Calculated properties

AlCpCl2 adsorbed on Al-terminated D023-ZrAl3(110) by rev-vdW-DF2 (remark: this method missed its lab check) -> adsorption energy, with more negative values meaning stronger binding -2.34 eV, ΔE_form (ref. Al(s), CH₄(g), HCl(g), H₂(g)) 1.31 eV
CH₃ on the Al-terminated (100) surface of RuAl precovered with 22.3 Ru/nm², supercell area of 1.07 nm² by RPBE//rev-vdW-DF2 (remark: the same calculation in rev-vdW-DF2 missed its lab check on clean surfaces; the surface itself rearranges; the layer rearranges into a lower form than its reference; the layer is metastable) -> adsorption energy, with more negative values meaning stronger binding -2.23 eV, change in adsorption energy relative to the clean surface (positive = weaker binding) -0.20 eV
CH₃CH₂OH adsorbed on Ru(0001) with a precoverage of 4.9 C₂H₅ nm⁻², supercell area of 1.02 nm² by rev-vdW-DF2 (remark: this method missed its lab check on clean surfaces; the layer has a lower arrangement that the search missed; the search may have missed a lower arrangement of the layer) -> adsorption energy, with more negative values meaning stronger binding -0.62 eV, change in adsorption energy relative to the clean surface (positive = weaker binding) 0.21 eV
Mo(PhMe)2 adsorbed on Mo(110) precovered with 9.1 NH per nm², supercell area of 1.75 nm² by RPBE//rev-vdW-DF2 (remark: the same calculation in rev-vdW-DF2 missed its lab check on clean surfaces; the layer has a lower arrangement that the search missed) -> adsorption energy, with more negative values meaning stronger binding 1.75 eV, change in adsorption energy relative to the clean surface (positive = weaker binding) 1.70 eV